Simulation summary

crystal, space group, case, method, result, expt.
monoclinic HfO2, "P2_1/c, no. 14", "F incorporated on the O sublattice (FO) (4-fold site), 12.5% F", TPSS, total magnetic moment per cell 1 μ_B; maximum spin magnetic moment on a single atom 0.212 μ_B, -
ordered Sn0.5Ge0.5S2, "P3m1, no. 156", "neutral Ge self-interstitial (Ge_i), 24-atom cell, from the pure elements", r2SCAN+D3(BJ), energy of formation 0.6 eV, -
rutile TiO2, P42/mnm, "(110) surface, 6.4 Å film", r2SCAN+rVV10, calculated minimum direct band gap 2.821 eV, "bulk TiO2 (rutile, P42/mnm): smallest direct gap 3.2 eV"
ordered SnSe0.5Te0.5, "P2_1/m, no. 11", "atomically thin sheet, 1 layer", optB86b-vdW, calculated energy band gap 1.0 eV, -